r²SCAN predicts that an O atom (neighbours Ga at 1.85 Å (which has 5 O), Ga at 1.97 Å (4 O), In at 2.17 Å (5 O), In at 2.54 Å (6 O); 2.48 Å from the defect) at an O vacancy holding two H (charge 0; as two H on metals; the missing O was bonded to 2 In and 2 Ga; nearest metals Ga at 2.2 Å, Ga at 2.2 Å, In at 2.3 Å, In at 2.8 Å and In at 3.4 Å) in amorphous ternary oxide containing indium and gallium in a mole ratio of 1 to 1 (remark: not checked against measurements; a learned potential made the glass; with the core hole its sign may differ) has an initial-state O 1s binding-energy shift (relative to its element's mean in the defect-free film) of -0.55 eV and an initial-state O 1s binding-energy shift (relative to the same atom without the defect) of -0.53 eV.

r²SCAN predicts that an O atom (bonded to 1 In and 2 Ga; 3.73 Å from the defect) at an O vacancy holding two H (charge +2; as one H on metal and a hydroxyl; the missing O was bonded to 3 Ga; nearest metals Ga at 2.0 Å, Ga at 2.1 Å, Ga at 2.3 Å, Ga at 2.8 Å and Ga at 3.1 Å) in amorphous ternary oxide containing indium and gallium in a mole ratio of 1 to 2 (remark: not checked against measurements; a learned potential made the glass; without the cell's charged background, about 0.2 eV higher per unit of positive charge; with the core hole its sign may differ) has an initial-state O 1s binding-energy shift (relative to its element's mean in the defect-free film) of 0.19 eV and an initial-state O 1s binding-energy shift (relative to the same atom without the defect) of -0.03 eV.